Calculated properties

Calculations on Cs2Cu3NiF10 in P-1 with r²SCAN+U yield a magnetization M of 0.1 Bohr magnetons per atom. With r2SCAN, we obtain for Ba3Ir2O9 in R-3c a magnetization M of 0.0 Bohr magnetons per atom. With r2SCAN, we obtain for tetragonal ScMn₂Al₅ in I4/mmm a magnetization M of 0.0 Bohr magnetons per atom. Calculations on trigonal BaCa₂P₂ in P3̄m1 with r²SCAN+rVV10 yield a magnetization M of 0.0 Bohr magnetons per atom.